Calculated properties

Q: What does r2SCAN+U+rVV10 give for orthorhombic Na₇V₂O₂Cl₉ in #71?
A: The E_form is -2.04 eV/atom.

Q: What does r2SCAN give for rhombohedral Ag₆GeO₄I₂ in #146?
A: The E_form is -0.51 eV/atom.

Task: estimate the r2SCAN result for Co6NiRh in P-6m2.
Answer: E_form 0.01 eV/atom

Task: estimate the r2SCAN result for monoclinic strontium rhodium arsenide SrRh₂As₂ in #14.
Answer: E_form -0.90 eV/atom